Calculations on KHClI in Pm (at 8 GPa) with r2SCAN yield a lowest optical phonon at the zone centre (negative if imaginary) of 57.37 cm⁻¹, a mean electronic relative permittivity of 3.529 and a long-wavelength refractive index (mean over directions) of 1.879.